Ni13 Pd2 (P-1, triclinic) was studied in DFT-r2SCAN (remark: metallic, and in good metals electrons carry most of the heat), where its B/G ratio equals 3.11, its longitudinal sound velocity equals 5.49 km s⁻¹, its transverse speed of sound equals 2.60 km s⁻¹, its vm equals 2.93 km s⁻¹, its Debye temperature θD equals 388 K and its κ_min equals 1.2 W m-1 K-1.

Al2 O7 V2 (C2/c, monoclinic) was studied in r²SCAN+U, where its B/G ratio equals 2.43, its longitudinal sound velocity equals 7.73 km s⁻¹, its transverse speed of sound equals 3.98 km s⁻¹, its vm equals 4.46 km s⁻¹, its Debye temperature θD equals 590 K and its κ_min equals 1.7 W m-1 K-1.

Within r²SCAN+rVV10, Ga2 Sr1 Te4 (I422, tetragonal) is found to have a B/G ratio of 1.60, a longitudinal sound velocity of 3.17 km s⁻¹, a transverse speed of sound of 1.85 km s⁻¹, a vm of 2.05 km s⁻¹, a Debye temperature θD of 192 K and a κ_min of 0.38 W m-1 K-1.

Within DFT-r2SCAN, La1 Ni2 Pt3 (P6/mmm, hexagonal) (remark: metallic, and in good metals electrons carry most of the heat) is found to have a B/G ratio of 2.16, a longitudinal sound velocity of 4.47 km s⁻¹, a transverse speed of sound of 2.39 km s⁻¹, a vm of 2.67 km s⁻¹, a Debye temperature θD of 310 K and a κ_min of 0.78 W m-1 K-1.

In1 Rh5 Y4 (P4/mmm, tetragonal) was studied in DFT-r2SCAN (remark: metallic, and in good metals electrons carry most of the heat), where its B/G ratio equals 3.26, its longitudinal sound velocity equals 4.54 km s⁻¹, its transverse speed of sound equals 2.12 km s⁻¹, its vm equals 2.38 km s⁻¹, its Debye temperature θD equals 265 K and its κ_min equals 0.68 W m-1 K-1.

Within r²SCAN+rVV10, As1 Na1 Pb1 (P6₃mc, hexagonal) is found to have a B/G ratio of 1.84, a longitudinal sound velocity of 2.72 km s⁻¹, a transverse speed of sound of 1.53 km s⁻¹, a vm of 1.70 km s⁻¹, a Debye temperature θD of 167 K and a κ_min of 0.35 W m-1 K-1.

Within DFT-r2SCAN, Al1 H1 O5 S1 (C2/c, monoclinic) is found to have a B/G ratio of 1.51, a longitudinal sound velocity of 7.47 km s⁻¹, a transverse speed of sound of 4.43 km s⁻¹, a vm of 4.91 km s⁻¹, a Debye temperature θD of 688 K and a κ_min of 2.0 W m-1 K-1.

Within DFT-r2SCAN, Co3 Er1 Ga2 (P6/mmm, hexagonal) (remark: metallic, and in good metals electrons carry most of the heat) is found to have a B/G ratio of 2.19, a longitudinal sound velocity of 4.89 km s⁻¹, a transverse speed of sound of 2.60 km s⁻¹, a vm of 2.91 km s⁻¹, a Debye temperature θD of 355 K and a κ_min of 0.94 W m-1 K-1.

Bi1 F1 O2 Zn1 (P4mm, tetragonal) was studied in DFT-r2SCAN, where its B/G ratio equals 2.30, its longitudinal sound velocity equals 3.86 km s⁻¹, its transverse speed of sound equals 2.02 km s⁻¹, its vm equals 2.26 km s⁻¹, its Debye temperature θD equals 277 K and its κ_min equals 0.74 W m-1 K-1.

Within r²SCAN+rVV10, C₂H₃CuN₄S (P2₁/c, monoclinic) is found to have a B/G ratio of 2.02, a longitudinal sound velocity of 4.14 km s⁻¹, a transverse speed of sound of 2.26 km s⁻¹, a vm of 2.52 km s⁻¹, a Debye temperature θD of 346 K and a κ_min of 1.0 W m-1 K-1.

Ni5 Ti3 (P4/mmm, tetragonal) was studied in DFT-r2SCAN (remark: metallic, and in good metals electrons carry most of the heat), where its B/G ratio equals 3.26, its longitudinal sound velocity equals 6.01 km s⁻¹, its transverse speed of sound equals 2.81 km s⁻¹, its vm equals 3.16 km s⁻¹, its Debye temperature θD equals 406 K and its κ_min equals 1.2 W m-1 K-1.

Al8SiO14 (Pmc21) was studied in DFT-r2SCAN, where its B/G ratio equals 1.69, its longitudinal sound velocity equals 8.62 km s⁻¹, its transverse speed of sound equals 4.96 km s⁻¹, its vm equals 5.51 km s⁻¹, its Debye temperature θD equals 731 K and its κ_min equals 2.0 W m-1 K-1.

Within r²SCAN+rVV10, Cd2 Hg1 Te3 (Cc, monoclinic) is found to have a B/G ratio of 3.18, a longitudinal sound velocity of 3.07 km s⁻¹, a transverse speed of sound of 1.45 km s⁻¹, a vm of 1.63 km s⁻¹, a Debye temperature θD of 149 K and a κ_min of 0.31 W m-1 K-1.

Bi1 Ca1 O3 (R3, rhombohedral) was studied in DFT-r2SCAN, where its B/G ratio equals 2.39, its longitudinal sound velocity equals 5.21 km s⁻¹, its transverse speed of sound equals 2.70 km s⁻¹, its vm equals 3.02 km s⁻¹, its Debye temperature θD equals 365 K and its κ_min equals 0.97 W m-1 K-1.

ScZr3P4 (P2/c) was studied in DFT-r2SCAN (remark: metallic, and in good metals electrons carry most of the heat), where its B/G ratio equals 1.63, its longitudinal sound velocity equals 6.95 km s⁻¹, its transverse speed of sound equals 4.04 km s⁻¹, its vm equals 4.48 km s⁻¹, its Debye temperature θD equals 504 K and its κ_min equals 1.2 W m-1 K-1.

Sn2OF2 (C2/m) was studied in r²SCAN+rVV10, where its B/G ratio equals 1.65, its longitudinal sound velocity equals 2.95 km s⁻¹, its transverse speed of sound equals 1.71 km s⁻¹, its vm equals 1.90 km s⁻¹, its Debye temperature θD equals 215 K and its κ_min equals 0.52 W m-1 K-1.